Calculated properties

According to PET-OMat-S (machine-learned potential), the monoclinic Ca₂IN₂(010) surface [No. 15] (6.1-Å-thick slab) has an E_surf of 0.45 J/m^2. At the vdW-DF3-opt2 level, a nanosheet of monoclinic Nb₂PdS₄Se₂ [No. 12] (layer number N = 1) shows a vacuum work function of 5.58 eV. At the DFT-PBEsol level, the neutral Cr vacancy (next to 8 Cr) in tetragonal Cr₃W [No. 123] (W-rich limit, 32-atom supercell) shows a formation energy E_f of 3.46 eV. At the DFT-r2SCAN level, the neutral In vacancy (site 2 of 2) in trigonal Al₂AsIn₂P₃ [No. 156] (supercell of 32 atoms) shows an average outward displacement of the defect's nearest neighbors of -0.140 angstrom and a largest displacement of a host atom of 0.229 angstrom. At the DFT-r2SCAN level, a vanadium dopant on a Mo site in o-MAX AlC₂Mo₂Ti (6.25% V-doped) shows a cell length a of 2.983 angstrom, a c of 18.73 angstrom, a mean dopant–neighbour distance over the 3 closest atoms of 2.034 angstrom and an atomic volume change ΔΩ/Ω0 of -0.381 %. According to DFT-HSE06, the neutral In vacancy (site 1 of 8) in trigonal As₃In₈P₄Sb [No. 156] (supercell of 48 atoms) has a computed energy gap between occupied and unoccupied states of 0.000 eV. At the vdW-DF level, monoclinic CaClInO₂ [No. 12] shows a computed largest gap near EF of 3.058 eV and a computed energy gap between occupied and unoccupied states of 3.058 eV. At the DFT-HSE06 level, the rhombohedral AsBa₂GePt₆(112̄0) surface [No. 166] (10.0-Å-thick slab) shows a vacuum work function of 4.25 eV.